Computed values

tetragonal YPt3P(111) surface (#99), P termination above YPt2 by r2SCAN => vacuum work function 4.51 eV